Compound & Space group & Method & Remark & Result \\
\hline
YGaN2 & P3m1 & PBEsol & - & single-crystal elastic constant C33 180.6 GPa; single-crystal elastic constant C44 29.97 GPa; ν_H 0.368; polycrystalline longitudinal elastic wave velocity v_l 5.800 km s⁻¹; transverse acoustic velocity v_T in polycrystalline form 2.652 km s⁻¹; Θ_D (elastic) 364.1 K \\
Zn4TeO3 & P-43m & r²SCAN & doubtful: it includes the strain energy of another functional's geometry & ZnTe–ZnO mixing energy (F-43m endmembers as reference) 281.5 meV/atom \\